DFT results

orthorhombic NiAuSn₈ in C222, #21 ((001) in-plane biaxial strain of -2%) was studied in r2SCAN meta-GGA, where its calculated Eg equals 0.00 eV.
Within PBEsol+U, orthorhombic Ti₂N₂FBr in Pmm2, #25 is found to have an electron effective mass m* of 0.57 mₑ.
Within DFT (PBE), trigonal ordered Cd₀.₅Mg₀.₅S₀.₅Se₀.₅ in P3m1, #156 is found to have a calculated Eg of 1.29 eV.
Within DFT (PBE), tetragonal NaBi₂NbO₆ in P4mm, #99 is found to have a mean atomic volume of 15.1 Å3/atom.
Within PET-MAD-S 1.6+D3(BJ) (machine-learned potential), cubic ZrPtSi in F4̄3m, #216 ((001) in-plane biaxial strain of -1.5%) is found to have an E_strained − E_unstrained of 6.177 meV/atom and an average in-plane stress (tensile positive) of -3.611 GPa.
rhombohedral TaTi₄C₅ in R3̄m, #166 ((0001) in-plane biaxial strain of +1.5%) was studied in PET-MAD-S 1.6 (machine-learned potential), where its mean atomic volume equals 10.6 Å3/atom.
K2V4O9 in C2/m was studied in r2SCAN meta-GGA, where its maximum spin magnetic moment on a single atom equals 1.140 μ_B.
rock-salt CsF in Fm3̄m, #225 (at a pressure of 2 GPa) was studied in WC, where its electron effective mass m* equals 0.39 mₑ.
As measured, BaZrO3 (Pm-3m) has a static permittivity of 43 (perovskite, 298 K). cubic perovskite BaZrO₃ (initially R3m) was studied in DFT (PBEsol), where its static dielectric constant κ equals 74.6.
tetragonal ordered Hf₀.₂₅Zr₀.₂₅Ti₀.₅O₂ in I4̄, #82 ((001) in-plane biaxial strain of -2.4%) was studied in MACE-MPA-0 (machine-learned potential), where its E_strained − E_unstrained equals 17.55 meV/atom and its average in-plane stress (tensile positive) equals -10.82 GPa.
Within DFT (PBEsol), an atomically thin sheet of VOBr (uniaxial Δa/a0 = +4%, with a the shortest lattice vector) is found to have a total magnetic moment per atom of 0.67 μB/atom.
Within HSE06@PBE, orthorhombic ordered Li₄Ba₀.₅Sr₀.₅B₂O₆ in Cmmm, #65 is found to have a calculated Eg^dir of 5.734 eV.